Calculated properties

Calculations on monoclinic calcium cobalt oxide Ca3CoO6 [C2/m] with r²SCAN yield a d_avg (Ca site to first-shell neighbours) of 2.539 Å. Calculations on monoclinic Ca9Te2Se [C2/m] with r²SCAN yield a d_avg (Ca site to first-shell neighbours) of 3.765 Å.